According to PBEsol, (Na, Ta) co-substituted perovskite BaTiO$_{3}$ (1 Na on Ba sites and 1 Ta on Ti sites per 8 formula units) (single special quasi-random structure, zero-stress relaxed, space group Cm (No. 8), pseudocubic axes with a ≤ b ≤ c, monodomain, 0 K, constant-strain conditions) (remark: the same calculation in r2SCAN+rVV10 missed its lab check; the cell is polar, so this may be a frozen ferroelectric's response) has a Tr(ε$_{static}$)/3 of 59.5, a static ε$_{r}$ (E ∥ a) of 60.5, a static dielectric constant along b of 60.5 and a c-axis static dielectric constant of 57.4.
According to LDA on r2SCAN+rVV10 geometries, Mn substituting for Al at the 180° domain wall on (11-20) in wurtzite AlN (armchair-type IDB, defect with net charge -1e, defect coverage of one per 107 Å², planar wall displacement) (remark: not checked against measurements) has an energy barrier for moving the defect-free domain wall over the same wall area of 1.946 eV.
According to DD-r2SCAN, Mg on Zr's site next to Y on Zr's site in monoclinic ZrO2 [P21/c] (in its lowest form at each charge) (remark: the pair may not be bound; not checked against measurements) has a lowest principal value of the force dipole tensor at defect charge q = -3, Fermi level at the top of the valence band (positive when it dilates the crystal) of 6.0 eV, a middle principal elastic dipole moment at charge -3, Fermi level at VBM (sign convention: positive expands the crystal) of 6.6 eV and a maximum eigenvalue of the elastic dipole tensor P$_{ij}$ for q = -3 and E$_{F}$ = E$_{VBM}$ (positive = expansive) of 21.1 eV.
At the HSE06 level, V_O + H, one H captured by an O vacancy, in amorphous InGaSnZnO (In:Ga:Sn:Zn = 2:1:1:2) (remark: a learned potential made the glass; not checked against measurements) shows a standard deviation over sites of the reaction energy per H for filling the vacancy from H$_{2}$ gas, charge state 0 empty and +1 filled, Fermi level at the CBM of 0.31 eV and a standard deviation over sites of the reaction energy per H for filling the vacancy from H$_{2}$ gas, charge state +2 empty and +1 filled, Fermi level at the CBM of 0.52 eV.